Calculated properties

Q: What does optB88-vdW on rev-vdW-DF2 geometries give for an ordered monolayer of the sulfonic acid C8H18O3S (R-SO3H → RSO3* + H*, R = octyl, H* on a surface anion) on alpha-phase Al₂O₃ with a clean exposed (0001) plane (packing density 2.56 molecules/nm², 1 per supercell) (remark: this kind of calculation missed its lab check; such changes were mostly too negative)?
A: The Φ_coated − Φ_uncoated (step in E_vac at zero band bending) is -0.32 eV.

Q: What does rev-vdW-DF2 give for an ordered monolayer of the sulfonic acid C12H26O3S (R-SO3H → RSO3* + ½ H2, R = dodecyl) on clean Ru(0001) single-crystal surface (packing density 3.97 molecules/nm², 1 per supercell) (remark: this kind of calculation missed its lab check; such changes were mostly too negative)?
A: The ΔWF upon coating is -2.87 eV.

Q: What does r2SCAN+rVV10 on rev-vdW-DF2 geometries give for an ordered monolayer of the carboxylic acid C13H10O2 (R-COOH → RCOO* + ½ H2, R = biphenyl-4-yl) on clean Mo(110) single-crystal surface (packing density 3.58 molecules/nm², 1 per supercell) (remark: this kind of calculation missed its lab check; such changes were mostly too negative; a carboxylate has bent over, and binds through its carbon too)?
A: The ΔWF upon coating is -0.85 eV.

Q: What does BEEF-vdW on rev-vdW-DF2 geometries give for an ordered monolayer of the phosphonic acid C8H19O3P (R-PO(OH)2 → RPO3* + H2, R = octyl) on clean Co(0001) single-crystal surface (packing density 3.81 molecules/nm², 1 per supercell) (remark: this kind of calculation missed its lab check; such changes were mostly too negative)?
A: The ΔWF upon coating is -0.61 eV.

Task: estimate the rev-vdW-DF2 result for an ordered monolayer of the phosphonic acid C12H27O3P (R-PO(OH)2 → RPO3H* + ½ H2, R = dodecyl) on clean Cu(100) single-crystal surface (packing density 5.26 molecules/nm², 2 per supercell) (remark: this kind of calculation missed its lab check; such changes were mostly too negative; a proton has passed between the heads, so the equation gives their average form).
Answer: ΔWF upon coating -0.86 eV

Q: What does optB88-vdW on rev-vdW-DF2 geometries give for an ordered monolayer of the thiol C4H10S (R-SH → RS* + ½ H2, R = butyl) on bare Rh(111) (4.02 molecules per nm², 1 per cell) (remark: this kind of calculation missed its lab check; such changes were mostly too negative; noisy by about 0.05 eV)?
A: The ΔWF upon coating is -1.59 eV.

Task: estimate the optB88-vdW on rev-vdW-DF2 geometries result for an ordered monolayer of the phosphonic acid C12H27O3P (R-PO(OH)2 → RPO3H* + ½ H2, R = dodecyl) on clean Au(111) single-crystal surface (packing density 4.58 molecules/nm², 1 per supercell) (remark: this kind of calculation missed its lab check; such changes were mostly too negative; noisy by about 0.05 eV; without the herringbone reconstruction).
Answer: ΔWF upon coating -1.18 eV

Task: estimate the optB88-vdW on rev-vdW-DF2 geometries result for an ordered monolayer of the phosphonic acid C10H6F17O3P (R-PO(OH)2 → RPO3H* + ½ H2, R = 1H,1H,2H,2H-perfluorodecyl) on clean Ag(111) single-crystal surface (packing density 2.32 molecules/nm², 1 per supercell) (remark: this kind of calculation missed its lab check; such changes were mostly too negative; noisy by about 0.05 eV).
Answer: ΔWF upon coating 0.81 eV

Task: estimate the BEEF-vdW on rev-vdW-DF2 geometries result for an ordered monolayer of the amine C4H11N (R-NH2 → RNH2*, R = butyl) on clean monoclinic HfO₂(001) (packing density 3.79 molecules/nm², 1 per supercell) (remark: this kind of calculation missed its lab check; such changes were mostly too negative).
Answer: Φ_coated − Φ_uncoated (step in E_vac at zero band bending) -2.50 eV

Task: estimate the optB88-vdW on rev-vdW-DF2 geometries result for an ordered monolayer of the silanetriol C12H12O3Si (O-H* + R-Si(OH)3 → O-Si(OH)2R* + H2O, R = biphenyl-4-yl) on hydroxylated α-quartz SiO₂(0001) (9.7 geminal silanols/nm²) (packing density 4.87 molecules/nm², 2 per supercell) (remark: this kind of calculation missed its lab check; such changes were mostly too negative; the silanes aren't cross-linked; includes a rearrangement of the surface).
Answer: Φ_coated − Φ_uncoated (step in E_vac at zero band bending) -1.70 eV

Q: What does r2SCAN+rVV10 on rev-vdW-DF2 geometries give for an ordered monolayer of the thiol C6H5F9S (R-SH → RS* + ½ H2, R = 1H,1H,2H,2H-perfluorohexyl) on clean W(110) single-crystal surface (packing density 2.36 molecules/nm², 1 per supercell) (remark: this kind of calculation missed its lab check; such changes were mostly too negative)?
A: The ΔWF upon coating is -1.18 eV.

Task: estimate the optB88-vdW on rev-vdW-DF2 geometries result for an ordered monolayer of the thiol C4H10S (R-SH → RS* + H*, R = butyl, H* on a surface anion) on bare rutile SnO2(110) (packing density 2.33 molecules/nm², 1 per supercell) (remark: this kind of calculation missed its lab check; sensitive to the slab's thickness; such changes were mostly too negative).
Answer: Φ_coated − Φ_uncoated (step in E_vac at zero band bending) -1.33 eV

Q: What does r2SCAN+rVV10 on rev-vdW-DF2 geometries give for an ordered monolayer of the amine C8H19N (R-NH2 → RNH2*, R = octyl) on clean monoclinic WO₃(001) (packing density 3.69 molecules/nm², 2 per supercell) (remark: this kind of calculation missed its lab check; such changes were mostly too negative)?
A: The Φ_coated − Φ_uncoated (step in E_vac at zero band bending) is -2.02 eV.

Task: estimate the BEEF-vdW on rev-vdW-DF2 geometries result for an ordered monolayer of the alkyne C10H18 (Si-H* + R-C≡CH → Si-CH=CHR*, R = octyl) on Si(111), with one H on each top Si atom (3.13 molecules per nm², 2 per cell) (remark: this kind of calculation missed its lab check; such changes were mostly too negative).
Answer: Φ_coated − Φ_uncoated (step in E_vac at zero band bending) -0.91 eV

Task: estimate the optB88-vdW on rev-vdW-DF2 geometries result for an ordered monolayer of the carboxylic acid C19H38O2 (R-COOH → RCOO* + ½ H2, R = octadecyl) on clean Ta(110) single-crystal surface (packing density 5.21 molecules/nm², 2 per supercell) (remark: this kind of calculation missed its lab check; such changes were mostly too negative; noisy by about 0.05 eV; a carboxylate has bent over, and binds through its carbon too).
Answer: ΔWF upon coating -1.49 eV

Q: What does optB88-vdW on rev-vdW-DF2 geometries give for an ordered monolayer of the carboxylic acid C19H38O2 (R-COOH → RCOO* + ½ H2, R = octadecyl) on clean Ir(111) single-crystal surface (packing density 5.24 molecules/nm², 1 per supercell) (remark: this kind of calculation missed its lab check; such changes were mostly too negative; noisy by about 0.05 eV)?
A: The ΔWF upon coating is -2.33 eV.

Q: What does optB88-vdW on rev-vdW-DF2 geometries give for an ordered monolayer of the amine C8H19N (R-NH2 → RNH2*, R = octyl) on clean monoclinic ZrO₂(-111) (packing density 4.51 molecules/nm², 2 per supercell) (remark: this kind of calculation missed its lab check; such changes were mostly too negative)?
A: The Φ_coated − Φ_uncoated (step in E_vac at zero band bending) is -2.48 eV.

Q: What does r2SCAN+rVV10 on rev-vdW-DF2 geometries give for an ordered monolayer of the thiol C4H10S (R-SH → RS* + H*, R = butyl, H* on a surface anion) on bare Cu2O(111) (3.23 molecules per nm², 1 per cell) (remark: this kind of calculation missed its lab check; such changes were mostly too negative; a non-stoichiometric surface may be more stable; includes a rearrangement of the surface)?
A: The Φ_coated − Φ_uncoated (step in E_vac at zero band bending) is -1.33 eV.

Task: estimate the optB88-vdW on rev-vdW-DF2 geometries result for an ordered monolayer of the thiol C8H18S (R-SH → RS* + H*, R = octyl, H* on a surface anion) on bare (10-10) surface of GaN (packing density 3.04 molecules/nm², 1 per supercell) (remark: this kind of calculation missed its lab check; such changes were mostly too negative).
Answer: Φ_coated − Φ_uncoated (step in E_vac at zero band bending) -0.23 eV

Task: estimate the rev-vdW-DF2 result for an ordered monolayer of the thiol C11H22S (R-SH → RS* + H*, R = undec-10-enyl, H* on a surface anion) on adsorbate-free anatase TiO₂(101) (packing density 5.17 molecules/nm², 2 per supercell) (remark: this kind of calculation missed its lab check; such changes were mostly too negative; protons moved, so the layer isn't quite the equation's product).
Answer: Φ_coated − Φ_uncoated (step in E_vac at zero band bending) -1.06 eV

Q: What does BEEF-vdW on rev-vdW-DF2 geometries give for an ordered monolayer of the carboxylic acid C13H26O2 (R-COOH → RCOO* + ½ H2, R = dodecyl) on bare (100) surface of TiN (packing density 3.74 molecules/nm², 1 per supercell) (remark: this kind of calculation missed its lab check; such changes were mostly too negative)?
A: The ΔWF upon coating is 0.29 eV.